a free-standing (0001) film of 6 cation layers cut from wurtzite (P63mc) GaN, 2×2 cell, with 4 × (NH2⁻ added on the positive face and H⁺ added on the negative face) per 35 Å² cell / PBEsol on r2SCAN+rVV10 geometries (remark: not checked against measurements; unsure, as the film's gap is nearly or fully closed in r2SCAN+rVV10; sensitive to the arrangement of H) / vacuum level step across the film (positive-polarization side minus negative-polarization side): 3.44 eV
substrate-free ZrO2 film with a thickness of 8 cation layers, cut parallel to the (011) plane of the polar Pca21 crystal, substitutions of 2 N for 3 O on both sides, 1 per 38 Å² cell on each, polar c-axis / r2SCAN on r2SCAN+rVV10 geometries (remark: not checked against measurements) / vacuum level step across the film (positive-polarization side minus negative-polarization side): -0.56 eV